DFT results

[DFT-r2SCAN] CaRh₄Sb₂ in P4₂/mnm: L* (CIELAB colour) = 82, CIE 1976 a* coordinate = 1, colour coordinate b* = 6, C* (CIELAB color) = 6
[DFT-r2SCAN] Zr6Rh2N in C2/m: L* (CIELAB colour) = 79, CIE 1976 a* coordinate = 0.00, colour coordinate b* = 5, C* (CIELAB color) = 5
[DFT-r2SCAN] ScMgCu₄ in F4̄3m: L* (CIELAB colour) = 82, CIE 1976 a* coordinate = 4, colour coordinate b* = 3, C* (CIELAB color) = 5
[DFT-r2SCAN] Y₂RuGa₄Ge₂ in I4/mmm: L* (CIELAB colour) = 74, CIE 1976 a* coordinate = 1, colour coordinate b* = 3, C* (CIELAB color) = 4
[DFT-r2SCAN] Sc₂NS in P6₃/mmc: L* (CIELAB colour) = 63, CIE 1976 a* coordinate = -4, colour coordinate b* = 7, C* (CIELAB color) = 9
[DFT-r2SCAN] NbPd₁₄Sb in P4/mmm: L* (CIELAB colour) = 85, CIE 1976 a* coordinate = 0.00, colour coordinate b* = 3, C* (CIELAB color) = 3
[DFT-r2SCAN] YHf₂Ru₃ in P4/mmm: L* (CIELAB colour) = 75, CIE 1976 a* coordinate = 2, colour coordinate b* = 7, C* (CIELAB color) = 7
[DFT-r2SCAN] Y₂Ru₃Si in P6₃/mmc: L* (CIELAB colour) = 81, CIE 1976 a* coordinate = -1, colour coordinate b* = 2, C* (CIELAB color) = 2
[DFT-r2SCAN] ZrAu₃Zn₂ in P3̄m1: L* (CIELAB colour) = 81, CIE 1976 a* coordinate = -2, colour coordinate b* = 5, C* (CIELAB color) = 5
[DFT-r2SCAN] Mg₃PdPt₂ in Cmmm: L* (CIELAB colour) = 83, CIE 1976 a* coordinate = 3, colour coordinate b* = 2, C* (CIELAB color) = 4
[DFT-r2SCAN] MgAg in Pnma: L* (CIELAB colour) = 86, CIE 1976 a* coordinate = 9, colour coordinate b* = -2, C* (CIELAB color) = 9
[DFT-r2SCAN] ZrTa₁₄W in Cmmm: L* (CIELAB colour) = 70, CIE 1976 a* coordinate = 11, colour coordinate b* = -2, C* (CIELAB color) = 11
[DFT-r2SCAN] Zr2CoH5 in P4/ncc: L* (CIELAB colour) = 76, CIE 1976 a* coordinate = -4, colour coordinate b* = 5, C* (CIELAB color) = 6
[DFT-r2SCAN] Sc₃Rh₂Ga₉ in Immm: L* (CIELAB colour) = 80, CIE 1976 a* coordinate = -2, colour coordinate b* = 4, C* (CIELAB color) = 4
[DFT-r2SCAN] rhombohedral CaC₆: L* (CIELAB colour) = 85, CIE 1976 a* coordinate = 3, colour coordinate b* = 5, C* (CIELAB color) = 6
[DFT-r2SCAN] Mg5PdIn4 in P4/mmm: L* (CIELAB colour) = 92, CIE 1976 a* coordinate = 0.00, colour coordinate b* = 1, C* (CIELAB color) = 1